Computed values

BaSr2O3 (space group Cmcm) by DFT (r2SCAN) => static dielectric constant 16.7
InAlSn2 (space group P4/mmm) by PET-OMAD-S (machine-learned potential) (remark: doubtful: it relaxed to a cell whose proportions differ from the given one's by over 8%; without LO-TO splitting) => top zone-centre optical mode 199 cm-1